First-principles data

With DFT (r2SCAN), we obtain for trigonal CrCdO6I (P312) (remark: not the ground state) a maximum local spin moment of 2.509 μ_B.
With TM, we obtain for Sb substituting for Te in CsRbTe (P4/nmm) (1 in 8) (remark: doubtful: differences from other cells or methods may come from unequal k-meshes, smearings or other settings) a maximum local spin moment of 0.286 μ_B.
Calculations on a film with its surfaces parallel to the (100) planes of FeSb2O6 (thickness ≈ 9 Å, Se substituted for the outermost O) with hybrid DFT (HSE06) yield a maximum local spin moment of 3.662 μ_B.
Calculations on Mo substituting for Si in MgCu2SiS4 (Pmn21) (1 in 4) with DFT (PBEsol) (remark: doubtful: two programs disagree under PBEsol) yield a maximum local spin moment of 1.132 μ_B.
With hybrid DFT (HSE06), we obtain for KTbS2 (R-3m) a maximum local spin moment of 5.899 μ_B.
With DFT (r2SCAN), we obtain for triclinic Cs3MnO3 (P1) a maximum local spin moment of 3.170 μ_B.
Calculations on As_Sn (6-fold site) in monoclinic Sn3F8 (P2_1/c) (sublattice concentration 1/12) with DFT (r2SCAN) (remark: doubtful: differences from other cells or methods may come from unequal k-meshes, smearings or other settings) yield a maximum local spin moment of 0.213 μ_B.
Calculations on Te_Si in c-Si (sublattice concentration 1/54) with DFT-LDA yield a maximum local spin moment of 0.000 μ_B.